Simulation summary

GGA-PBEsol run on HfIr₂Zn [Fm3̄m], neutral Va_Zn, cell size N_atoms = 32 (remark: doubtful) finished: density of states within about 0.4 eV of the Fermi energy = 0.269 states/eV per atom
DFT-LDA run on Ba₄Ir₂O₉ [P3̄m1] finished: density of states within about 0.4 eV of the Fermi energy = 0.582 states/eV per atom, spin polarization ratio near the Fermi energy = -4.85 %, largest atomic spin magnetic moment = 0.775 Bohr magnetons
r2SCAN+D3(BJ) run on ScZr₃Rh₁₂ [P4/mmm], neutral Va_Rh (site 3 of 5), cell size N_atoms = 32 finished: density of states within about 0.4 eV of the Fermi energy = 0.843 states/eV per atom
GGA-PBEsol run on Ti [P6/mmm] finished: density of states within about 0.4 eV of the Fermi energy = 1.148 states/eV per atom
r2SCAN+rVV10 run on HfTe₃ [P2₁/m], vanadium incorporated on the Hf sublattice, on 1 of 8 sublattice sites finished: density of states within about 0.4 eV of the Fermi energy = 0.288 states/eV per atom, spin polarization ratio near the Fermi energy = 3.72 %, largest atomic spin magnetic moment = 1.805 Bohr magnetons
HSE run on Sr₂AuZn₄Sn₃ [C222], Co_Zn (site 2 of 3), on 1 of 12 sublattice sites finished: density of states within about 0.4 eV of the Fermi energy = 0.283 states/eV per atom, spin polarization ratio near the Fermi energy = -1.17 %, total spin magnetic moment of the cell = 2.026 Bohr magnetons, largest atomic spin magnetic moment = 2.010 Bohr magnetons
HISS run on monoclinic Pt₃Si finished: density of states within about 0.4 eV of the Fermi energy = 0.183 states/eV per atom
N12 run on CaRh2GaGe [I4mm] finished: density of states within about 0.4 eV of the Fermi energy = 0.415 states/eV per atom
HSE run on Pt₃Ge₂ [Cmcm], Re_Pt (10-fold site), 16.7% Re-doped finished: density of states within about 0.4 eV of the Fermi energy = 0.332 states/eV per atom
r2SCAN+SOC run on Pd₃Sn₂S₂ [I2₁3], Te_S, on 1 of 8 sublattice sites finished: density of states within about 0.4 eV of the Fermi energy = 0.319 states/eV per atom
GFN1-xTB (tight binding) run on ordered Si₃.₅Ge₁.₅C₂ [P1], N_C (site 1 of 4), on 1 of 8 sublattice sites finished: density of states within about 0.4 eV of the Fermi energy = 0.158 states/eV per atom
GGA-PBEsol run on Cu₆AuSn [P6̄m2] finished: density of states within about 0.4 eV of the Fermi energy = 0.308 states/eV per atom
r²SCAN run on ordered In₀.₆₂₅Ga₀.₃₇₅Te [I4/mmm], neutral Ga_Te (next to 1 Ga and 5 In), cell size N_atoms = 32 finished: density of states within about 0.4 eV of the Fermi energy = 0.361 states/eV per atom
HSE run on Ti2V10Cr3Mo [Pmmm] finished: density of states within about 0.4 eV of the Fermi energy = 1.102 states/eV per atom, enthalpy of mixing ΔH_mix from the I4/mmm end members TiV₅Mo₂ and TiV₅Cr₂ = 2.620 meV/atom
r²SCAN run on Y₂Rh₃Si [R3̄m], neutral Bᵢ, cell size N_atoms = 24 finished: density of states within about 0.4 eV of the Fermi energy = 0.444 states/eV per atom
HISS run on In5S7 [C2/m], neutral S vacancy (site 1 of 4), 36-atom cell finished: density of states within about 0.4 eV of the Fermi energy = 0.122 states/eV per atom
HSE run on RuCoCu2Al6 [P3m1], neutral Al-on-Ru antisite, 40-atom cell finished: density of states within about 0.4 eV of the Fermi energy = 0.203 states/eV per atom
TASK run on Hf₄NiAl [I422], neutral Al_Ni, cell size N_atoms = 24 finished: density of states within about 0.4 eV of the Fermi energy = 0.934 states/eV per atom
DFT-LDA run on La₃Al₂ [P4/mbm], Ga_Al, 25% Ga-doped finished: density of states within about 0.4 eV of the Fermi energy = 1.327 states/eV per atom
r²SCAN run on MgLaPd₂ [R3̄m] finished: density of states within about 0.4 eV of the Fermi energy = 0.438 states/eV per atom
HSE run on BaCu₂InS₄ [I4̄2m], Al_In, on 1 of 4 sublattice sites finished: density of states within about 0.4 eV of the Fermi energy = 0.285 states/eV per atom
HISS run on LaNiAgSi₂ [P4/nmm], neutral Va_La, cell size N_atoms = 30 finished: density of states within about 0.4 eV of the Fermi energy = 0.315 states/eV per atom
HSE run on Ca₂Au₄Ga₃Sn [C222] finished: density of states within about 0.4 eV of the Fermi energy = 0.333 states/eV per atom
GGA-PBEsol run on Au4In3Sb [Pmm2], Hg substituting for Au (next to 2 Au, 3 In and 4 Sb), 1 in 16 finished: density of states within about 0.4 eV of the Fermi energy = 0.333 states/eV per atom
GGA-PBEsol run on Nb10Ga3Sn3 [P1] finished: density of states within about 0.4 eV of the Fermi energy = 0.630 states/eV per atom
GGA-PBEsol run on YCd15Se16 [Im-3m] finished: density of states within about 0.4 eV of the Fermi energy = 0.068 states/eV per atom
GGA-PBEsol run on CoNi₄O₈ [C2/m], Pt_Ni (site 3 of 3), on 1 of 8 sublattice sites (remark: doubtful: the cell isn't fully relaxed) finished: density of states within about 0.4 eV of the Fermi energy = 0.567 states/eV per atom, spin polarization ratio near the Fermi energy = -26.61 %, total spin magnetic moment of the cell = 1.653 Bohr magnetons, largest atomic spin magnetic moment = 1.224 Bohr magnetons
r²SCAN run on Ni₆InSn [P4/mmm], Co_Ni (next to 2 In, 8 Ni and 2 Sn), on 1 of 24 sublattice sites finished: density of states within about 0.4 eV of the Fermi energy = 0.721 states/eV per atom, spin polarization ratio near the Fermi energy = -40.94 %, total spin magnetic moment of the cell = 5.908 Bohr magnetons, largest atomic spin magnetic moment = 1.847 Bohr magnetons
N12 run on Zr8Al3In [Imm2] finished: density of states within about 0.4 eV of the Fermi energy = 0.960 states/eV per atom, enthalpy of mixing ΔH_mix from the P63/mmc end members Zr₂In and Zr₂Al = 3.052 meV/atom
r²SCAN run on SrMo₆Se₈ [R3̄], W_Mo, on 1 of 12 sublattice sites finished: density of states within about 0.4 eV of the Fermi energy = 0.377 states/eV per atom
DFT-LDA run on Hf3RhCu2Al3 [P31m], Ag substituting for Rh, 1 in 6 finished: density of states within about 0.4 eV of the Fermi energy = 0.619 states/eV per atom
r2SCAN+rVV10 run on Ta₉Co₂S₆ [P6̄2m], Fe_Co, on 1 of 4 sublattice sites finished: density of states within about 0.4 eV of the Fermi energy = 0.491 states/eV per atom